Q: What does LC-ωPBE give for BaSrBiVO₆ (space group R3, #146) (using the BaSrBiSbO₆ cell parameters)?
A: The frequency of the lowest Γ-point optical mode (negative values denote imaginary frequencies) is 97.61 cm-1.

Q: What does DFT (r2SCAN) give for Y₃PSe₂ (space group P-3m1, #164)?
A: The phonon-limited in-plane resistivity ρ_ab at 300 K is 25.92 micro-ohm cm, the e-ph resistivity at 300 K (I ∥ c) is 24.18 micro-ohm cm, the λ is 0.458 and the electron mean free path (EMFP) at 300 K is 6.028 nm.

Task: estimate the DFT (PBEsol) result for Sc₃Hf₂AlRh₆ (space group Immm, #71) (ε_biax = -2.4% in the (010) plane).
Answer: calculated band-gap energy 0.00 eV

Q: What does DD-RSH-CAM give for KPdO6Br (space group P312)?
A: The calculated direct gap E_g,dir is 4.889 eV.

Q: What does optB88-vdW give for YHf₂N₃ (space group I4/mmm, #139) (remark: without LO-TO splitting)?
A: The highest phonon wavenumber at q = 0 (without LO–TO splitting) is 509 cm-1.

Task: estimate the DFT (PBEsol) result for cubic niobium stannide (ε_[001] = -1.6%, uniaxial).
Answer: density of electronic states g(E) within roughly 0.2 eV on either side of the Fermi level 1.310 states/eV per atom, E_strain 0.045 meV atom⁻¹ and σ (uniaxial, tension positive) -2.345 GPa

Q: What does hybrid DFT (HSE06) give for Fr₂PIBr₄ (space group I4mm, #107)?
A: The E_f is -1.11 eV/atom.

Q: What does DFT (r2SCAN) give for LaAuZnAl₂ (space group I-4m2, #119)?
A: The E_f is -0.62 eV/atom.

Task: estimate the DFT (PBEsol) result for KAlS₂ (space group I-42d, #122) (using the KAlSe₂ cell parameters) (remark: without LO-TO splitting).
Answer: highest phonon wavenumber at q = 0 (without LO–TO splitting) 393 cm-1

Task: estimate the DFT-LDA result for NiB₄ (space group R-3m, #166) (ε_biax = -1% in the (0001) plane).
Answer: atomic volume 7.0 Å³/atom

Q: What does DFT (PBEsol) give for Nb₄Rh₄Sn₃Sb (space group P-43m, #215) (ε_biax = +1% in the (111) plane)?
A: The frequency of the lowest Γ-point optical mode (negative values denote imaginary frequencies) is 74.54 cm-1.

Task: estimate the vdW-DF2 result for NiAs-type titanium(II) sulfide (ε_[1-100] = -1.2%, uniaxial) (remark: without LO-TO splitting).
Answer: highest phonon wavenumber at q = 0 (without LO–TO splitting) 304 cm-1

Task: estimate the CAM-B3LYP result for LiAg2BiCl6 (space group R3).
Answer: calculated band-gap energy 7.18 eV

Q: What does DD-r2SCANH+SOC give for GaAl₂P₃ (space group C222₁, #20)?
A: The calculated band-gap energy is 2.50 eV.

Q: What does hybrid DFT (HSE06) give for TaW5 (space group Cmmm) (-3.6% uniaxial strain along [001])?
A: The atomic volume is 15.9 Å³/atom.

Q: What does DFT (PBEsol) give for SnSi₄O₉ (space group C2, #5) (remark: doubtful)?
A: The CBM effective mass is 1.54 m0.